Calculated properties

Q: What does RPBE give for a single cobalt adatom at the B-type step edge, with its triangular microfacet, on silver (111) (remark: the same calculation in r2SCAN+rVV10 missed its lab check on barriers)?
A: The energy barrier for adatom hops across the upper terrace is 0.057 eV, the barrier to adatom hopping along the ascending step edge, on the lower terrace side is 0.276 eV, the interlayer hopping barrier Ea, upper step edge → lower terrace is 0.385 eV, the excess energy of the hop-down transition state over the terrace-hop transition state is 0.300 eV, the step-down diffusion barrier via atomic exchange, relative to the upper-edge site is 0.066 eV and the additional step-edge barrier for exchange descent, taken as descent saddle energy minus terrace saddle energy is -0.019 eV.

Q: What does RPBE give for a lone Nb adatom at a square-microfaceted A step on Ir(111) (remark: the same calculation in r2SCAN+rVV10 missed its lab check on barriers)?
A: The energy barrier for adatom hops across the upper terrace is 0.489 eV, the barrier to adatom hopping along the ascending step edge, on the lower terrace side is 0.916 eV, the interlayer hopping barrier Ea, upper step edge → lower terrace is 1.018 eV, the excess energy of the hop-down transition state over the terrace-hop transition state is 0.552 eV, the step-down diffusion barrier via atomic exchange, relative to the upper-edge site is 0.607 eV and the additional step-edge barrier for exchange descent, taken as descent saddle energy minus terrace saddle energy is 0.141 eV.